{"formula": "bare rutile-phase TiO2(110) slab", "case": "top Ti atom (originally bonded to 5 O) carrying 1 SCH3 (the surface has 1 H on its O atoms), 1.15 nm² cell", "xc": "r2SCAN+rVV10", "remark": "sensitive to the slab's thickness", "Ti Bader charge [e]": 2.25, "net Bader charge of all ligands [e]": -0.38, "outward atomic displacement of Ti [Å]": 0.39, "minimum bond length of the Ti atom to the surface [Å]": 1.95, "number of surface bonds retained by the Ti atom": 5}
{"formula": "zinc-blende ZnS", "sg": "F-43m", "case": "interstitial Ti", "xc": "r2SCAN meta-GGA", "Bader charge of the Ti atom in charge state +4 [e]": 1.77, "Bader charge of the Ti atom in charge state +3 [e]": 1.60, "Bader charge of the Ti atom in charge state +2 [e]": 1.40, "Bader charge of the Ti atom in charge state +1 [e]": 1.13}
{"formula": "ordered AlSb0.5As0.5", "sg": "P-4m2, tetragonal", "case": "titanium interstitial, an ordered alloy", "xc": "r2SCAN+rVV10", "Bader charge of the Ti atom in charge state +2 [e]": 1.16, "Bader charge of the Ti atom in charge state +1 [e]": 0.96}
{"formula": "luzonite Ga0.75Al0.25As", "case": "substitutional titanium impurity at the aluminum site, an ordered alloy", "xc": "r2SCAN meta-GGA", "Bader charge of the Ti atom in charge state +1 [e]": 1.56, "Bader charge of the Ti atom in charge state 0 [e]": 1.47, "Bader charge of the Ti atom in charge state -1 [e]": 1.28}